{"formula": "Zr2TiNi2Pd2As4", "sg": "Pm, no. 6", "xc": "r2SCAN", "plasma energy [eV]": 1.09, "Fermi-surface rms average of vF [×10⁵ m/s]": 2.30, "product of resistivity and mean free path [×10⁻¹⁶ Ω m²]": 101, "smallest principal plasma frequency [eV]": 0.87, "largest principal value of ωp [eV]": 1.22, "ρ0λ along the best axis [×10⁻¹⁶ Ω m²]": 86.1}
{"formula": "YCo3GeB", "sg": "P6/mmm, no. 191", "xc": "r2SCAN", "E_form [eV atom⁻¹]": -0.42}
{"formula": "Ca2SnGeN4", "sg": "Pmn21, no. 31", "xc": "r²SCAN shifted to the HSE06 gap", "RI (long-wavelength limit)": 2.27, "ε_inf": 5.15, "optical constant n at 589 nm": 2.42, "Δn(λ → ∞)": 0.130, "589 nm birefringence": 0.199, "E_onset (direct absorption, α = 1/μm) [eV]": 2.40}
{"formula": "MgTiCoPt", "sg": "F-43m, no. 216", "xc": "r2SCAN", "Co-site μ_spin magnitude (incl. SOC) [μ_B]": 1.57}